DFT results

Compound & Symmetry & Case & Theory & Remark & Result \\
\hline
AuBa2Sb & No. 38 & - & vdW-DF3-opt1 & - & density of states within about 0.2 eV of the Fermi level 0.345 states/eV per atom; mean Fermi velocity 2.343 10⁵ m/s; energy relative to the Fm-3m structure 77.22 meV/atom \\
Hf3Bi & Pm-3n & - & WC & - & density of states within about 0.2 eV of the Fermi level 1.236 states/eV per atom \\
ScPd4InGa2 & P4/mmm & - & DFT (r2SCAN) & - & density of states within about 0.2 eV of the Fermi level 0.426 states/eV per atom \\
Ga5N4Sb & No. 119 & - & hybrid DFT (HSE06) & doubtful & density of states within about 0.2 eV of the Fermi level 0.154 states/eV per atom \\
ScLaInSn & F-43m & - & DFT (LDA) & - & density of states within about 0.2 eV of the Fermi level 1.042 states/eV per atom; mean Fermi velocity 3.196 10⁵ m/s \\
VMo & Imma & on the lattice of NbMo & r2SCAN+SOC & - & density of states within about 0.2 eV of the Fermi level 0.919 states/eV per atom; mean Fermi velocity 3.858 10⁵ m/s \\
Ge2RuNbO6 & R3 & - & vdW-DF-C09 & - & density of states within about 0.2 eV of the Fermi level 0.530 states/eV per atom; largest spin moment on one atom 0.000 μB \\
WMnNiAl & F-43m & +4.5% shear strain between [001] and [110] & DFT-PBEsol & - & density of states within about 0.2 eV of the Fermi level 1.163 states/eV per atom; mean Fermi velocity 2.490 10⁵ m/s; energy relative to the unstrained cell 9.492 meV/atom; shear stress 5.407 GPa \\
Hf4O2AsTe & P-6m2 & - & WC & - & density of states within about 0.2 eV of the Fermi level 0.571 states/eV per atom \\
CoMn2Ge & No. 216 & (001) in-plane biaxial strain of -3%, no out-of-plane cell relaxation & WC & doubtful & density of states within about 0.2 eV of the Fermi level 0.893 states/eV per atom; mean Fermi velocity 1.213 10⁵ m/s; spin polarisation near the Fermi level 86.39 %; largest spin moment on one atom 2.877 μB \\
V3HfC4 & No. 25 & - & vdW-DF-C09 & - & density of states within about 0.2 eV of the Fermi level 0.543 states/eV per atom \\
TiHf3CN3 & No. 25 & - & HISS & doubtful: the k-mesh, or the interpolation on it, may be too coarse & density of states within about 0.2 eV of the Fermi level 0.256 states/eV per atom \\
Pd2CoSi6 & No. 164 & - & SCAN & - & density of states within about 0.2 eV of the Fermi level 0.170 states/eV per atom \\
Al3CuNiRu & No. 99 & - & DFT (r2SCAN) & - & density of states within about 0.2 eV of the Fermi level 0.366 states/eV per atom; Drude plasma energy (mean over directions) 5.328 eV; Drude plasma energy (in the basal plane) 5.582 eV; Drude plasma energy (along c) 4.780 eV; resistivity times mean free path, ρλ (mean over directions) 11.00 10⁻¹⁶ Ω m²; resistivity times mean free path, ρλ (in the basal plane) 9.934 10⁻¹⁶ Ω m² \\
GaNiTi & No. 189 & - & hybrid DFT (HSE06) & - & density of states within about 0.2 eV of the Fermi level 0.348 states/eV per atom \\
B3AlP3As & No. 38 & - & DFT (LDA) & - & density of states within about 0.2 eV of the Fermi level 0.059 states/eV per atom \\
Y3MgN & No. 221 & -3% (001) biaxial strain & DFT-PBEsol & doubtful: the average over energy may be far from the value at the Fermi level itself, and can even change the other way & density of states within about 0.2 eV of the Fermi level 0.999 states/eV per atom \\
CoTiSi & No. 189 & +1.2% strain applied along the [11-20] axis & DFT (r2SCAN) & - & density of states within about 0.2 eV of the Fermi level 0.673 states/eV per atom; energy relative to the unstrained cell 1.601 meV/atom; uniaxial stress, positive in tension 3.140 GPa \\
CoRuHfSi & No. 216 & - & HSEsol & - & density of states within about 0.2 eV of the Fermi level 0.217 states/eV per atom; spin polarisation near the Fermi level 99.99 %; shear modulus (Hill average) 89.03 GPa; Young's modulus (Hill average) 235.4 GPa; elastic constant C11 317.5 GPa; elastic constant C12 171.4 GPa \\
IrCo3Nb4 & No. 139 & -1.5% strain applied along the [110] axis & MGGAC & - & density of states within about 0.2 eV of the Fermi level 0.969 states/eV per atom \\
Au2InSb & No. 166 & - & mBEEF & - & density of states within about 0.2 eV of the Fermi level 0.430 states/eV per atom; mean Fermi velocity 11.29 10⁵ m/s \\
Ir2PdSi2 & P4/mbm & - & hybrid DFT (HSE06) & - & density of states within about 0.2 eV of the Fermi level 0.251 states/eV per atom \\
MoNb2Zr & No. 123 & - & DFT (LDA) & - & density of states within about 0.2 eV of the Fermi level 1.140 states/eV per atom; mean Fermi velocity 4.513 10⁵ m/s \\
L1₁-ordered CuPt & - & - & N12 & - & density of states within about 0.2 eV of the Fermi level 0.389 states/eV per atom; mean Fermi velocity 7.966 10⁵ m/s; Drude plasma energy (mean over directions) 7.055 eV; Drude plasma energy (in the basal plane) 7.884 eV; Drude plasma energy (along c) 5.002 eV; resistivity times mean free path, ρλ (mean over directions) 8.284 10⁻¹⁶ Ω m² \\
Ta2O3 & No. 15 & - & DFT (LDA) & - & density of states within about 0.2 eV of the Fermi level 0.227 states/eV per atom \\
PtMgPb3Te5 & No. 160 & - & hybrid DFT (HSE06) & - & density of states within about 0.2 eV of the Fermi level 0.305 states/eV per atom \\
Y2ZnAl & P4/mmm & - & DFT-PBEsol & - & density of states within about 0.2 eV of the Fermi level 0.597 states/eV per atom; mean Fermi velocity 3.496 10⁵ m/s; shear modulus (Hill average) 41.20 GPa; Young's modulus (Hill average) 102.8 GPa; Drude plasma energy (mean over directions) 3.326 eV; Drude plasma energy (in the basal plane) 3.417 eV \\
VRu2Zn & P4/mmm & at 4 GPa & DFT-PBEsol & - & density of states within about 0.2 eV of the Fermi level 0.669 states/eV per atom; mean Fermi velocity 3.557 10⁵ m/s \\
HfTi3CN3 & No. 123 & - & mBEEF & - & density of states within about 0.2 eV of the Fermi level 0.373 states/eV per atom \\
CuAuCo & No. 156 & +1% (11-20) biaxial strain & DFT (r2SCAN) & - & density of states within about 0.2 eV of the Fermi level 0.662 states/eV per atom; mean Fermi velocity 4.467 10⁵ m/s; spin polarisation near the Fermi level -59.21 %; largest spin moment on one atom 2.067 μB; energy relative to the unstrained cell 1.912 meV/atom; mean in-plane stress, positive in tension 2.325 GPa \\
ZrLaBa2O6 & No. 12 & -1.6% strain applied along the [010] axis & DFT-PBEsol & - & density of states within about 0.2 eV of the Fermi level 0.951 states/eV per atom; energy relative to the unstrained cell 1.628 meV/atom; uniaxial stress, positive in tension -2.069 GPa \\
InNb3 & No. 65 & - & HSEsol+SOC & - & density of states within about 0.2 eV of the Fermi level 0.757 states/eV per atom; mean Fermi velocity 4.972 10⁵ m/s \\